| formula | symmetry | functional | result |
|---|---|---|---|
| Ti4VC2N3 | C2/m | r2SCAN | calculated density 5.33 g/cc; formation energy with respect to competing phases 43 meV/atom; E_coh per atom 6.76 eV per atom; DOS at the Fermi level 0.35 per eV per atom |
| Cs2Dy2SeS3 | R-3m | r2SCAN+rVV10 | calculated density 5.42 g/cc; formation energy with respect to competing phases 12 meV/atom |
| Li₂BaSnSe₄ | I4̄2m, no. 121 | r2SCAN | calculated density 4.45 g/cc; formation energy with respect to competing phases -34 meV/atom; E_coh per atom 3.68 eV per atom |
| Li₂In₃GaAs₂Te₂Se₂ | P4̄m2, no. 115 | r2SCAN+rVV10 | calculated density 4.97 g/cc; formation energy with respect to competing phases 53 meV/atom; E_coh per atom 3.23 eV per atom |
| W24N47Cl | P1 | r2SCAN | calculated density 5.79 g/cc; formation energy with respect to competing phases 196 meV/atom; E_coh per atom 6.09 eV per atom |
| Li₂MgAl₂₀ | Cmmm, no. 65 | r2SCAN | calculated density 2.58 g/cc; formation energy with respect to competing phases 11 meV/atom; E_coh per atom 3.36 eV per atom; DOS at the Fermi level 0.35 per eV per atom |
| MgCdZn₂Te₄ | I4̄2m, no. 121 | r2SCAN+rVV10 | calculated density 5.22 g/cc; formation energy with respect to competing phases 17 meV/atom; E_coh per atom 2.70 eV per atom |
| ordered Sr₀.₄Ca₀.₆F₂ | R3̄m, no. 166 | r2SCAN | calculated density 3.71 g/cc; formation energy with respect to competing phases 13 meV/atom; E_coh per atom 5.46 eV per atom |